Simulation summary

L12 ScRh₃ by r2SCAN with spin–orbit coupling (remark: not checked against measurements) → ballistic conductance per area (across the (001) plane) 1.02 ×10¹⁵ S/m², ballistic conductance per area (across the (110) plane) 0.966 ×10¹⁵ S/m², ballistic conductance per area (across the (111) plane) 0.975 ×10¹⁵ S/m², ballistic conductance per area (mean over all planes) 0.988 ×10¹⁵ S/m²
hydroxylated monoclinic HfO₂(-111) slab carrying 2.3 terminal OH groups, 2.3 bridging OH groups and 2.3 H₂O molecules per square nanometer of surface, C atom (in C2H3O2; bonded to 2 O and C) of reacted acetic acid (split into C2H3O2 (on Hf) and H (on O)), 0.76 nm⁻² coverage by PBEsol ΔSCF on r2SCAN+rVV10 geometries (remark: its lab check passed, but had no case like this; other products may be lower; less sure, as electrons probably drifted into a level that the hole pulls down) → core-level C 1s binding energy (from the vacuum level of the adsorbate-free surface, calibrated to one measured line) 293.41 eV
the gas-phase dissociative electron attachment e⁻ + SnCl(NH2)3 → SnCl(NH2)2 + NH2⁻ by r2SCAN-D4//ωB97X-D3(BJ) (remark: not checked against measurements) → thermochemical threshold energy at 0 K 2.24 eV
substitutional hydrogen on an oxygen site (H_O) in amorphous InGaZnO₄, charge +1, H coordinated by Ga at 1.61 Å and Zn at 1.94 Å, nearest-neighbour O of H at 2.64 Å by r2SCAN meta-GGA (remark: a learned potential made the glass; this method's wavenumbers just missed their lab check) → highest harmonic wavenumber of H 1740 cm-1, Bader charge of H -0.45 e